Simulation summary

Sn at the symmetric tilt GB in hcp Ru with boundary plane (10-11) and tilt axis [1-210], substituting for Ru, 7.6 solute atoms per nm² | r2SCAN | nearest-neighbor Sn-Ru distance (shortest): 2.58 Å | shortest tin-tin distance: 2.70 Å | Bader-analysis charge state of the tin solute (negative = electrons gained): 0.55 e | grain boundary expansion relative to the clean boundary, measured along the boundary normal: 0.29 Å
Sn substituting for Al at the Σ3 (112)[1-10] symmetric tilt grain boundary in CsCl-type RuAl, 2.29 solute atoms per nm² | r2SCAN | nearest-neighbor Sn-Ru distance (shortest): 2.64 Å | nearest-neighbor Sn-Al distance (shortest): 3.04 Å | Bader-analysis charge state of the tin solute (negative = electrons gained): 0.57 e | grain boundary expansion relative to the clean boundary, measured along the boundary normal: 0.09 Å